DFT results

- CoMnSb [Fm-3m, No. 225], Ge replacing Sb (site 1 of 2), on 1 of 8 sublattice sites: PBEsol+DMFT largest long-lived d-shell local moment in the paramagnetic state 3.634 Bohr magnetons, maximum short-time (τ = 0) d-shell moment 3.761 Bohr magnetons
- Fe5Sb4 [I4/m, No. 87], (110)-oriented surface, 13.1-Å-thick slab: r2SCAN (remark: doubtful: it includes the strain energy of another functional's geometry) surface energy γ 0.3 J m-2
- WVTi3C5 [R3m, No. 160], B replacing C (site 4 of 5), on 1 of 20 sublattice sites: N12 DOS within ~0.4 eV of EF 0.367 states/eV per atom
- MoBa3O6 [P21/c, No. 14]: vdW-DF calculated largest eigenvalue gap in the neighborhood of the Fermi level 2.244 eV, calculated HOMO-LUMO energy gap ΔEHL 2.244 eV
- Au8V [I4/mmm, No. 139]: PBEsol (remark: not the ground state) C13 165.4 GPa, C33 181.9 GPa, C44 39.12 GPa, highest spin moment of any atom 2.343 Bohr magnetons, Poisson's ratio (Hill) 0.440, polycrystalline longitudinal elastic wave velocity vl 3.324 km s⁻¹
- B82-Zr2Al [P63/mmc]: HSE06 calculated band gap 0.0 eV; vs observed: Zr2Al (phase not stated): band gap 0 eV (metallic, no gap)
- SnZnS2 [P63mc], sheet, 1 layer: LDA (remark: doubtful) IP 4.5 eV
- CdSiSb2 [I-42d, No. 122], (110)-oriented surface, 6.7-Å-thick slab: r2SCAN IP 5.0 eV
- VMgI4 [P2/m, No. 10]: LDA (remark: doubtful) electron effective mass m* 1.10 m_0
- Ta2Se, nanosheet: PBEsol WF 3.7 eV
- Al4GaPt [I41/amd, No. 141], (110)-oriented surface, 8.4-Å-thick slab: LDA calculated band gap 0.0 eV
- Zn3Mg2S4Te [R3m, No. 160], (11-20)-oriented surface, 7.9-Å-thick slab: WC (remark: doubtful: it includes the strain energy of another functional's geometry) surface energy γ 0.4 J m-2
- RuSc4Mg3 [P4/mmm, No. 123]: r²SCAN+SOC DOS within ~0.2 eV of EF 0.599 states/eV per atom
- GaAu4Hf, (100)-oriented film, approximately 7 Å in thickness, {110}-oriented with respect to the parent tetragonal axes: HSE06 calculated band gap 0.0 eV
- La6YAl [P4/mmm], neutral Al vacancy, 32-atom cell: PBEsol DOS within ~0.4 eV of EF 1.381 states/eV per atom
- Fr2TaOCl5 [I4mm], (100) surface, 3.5 Å film: PBEsol IP 6.5 eV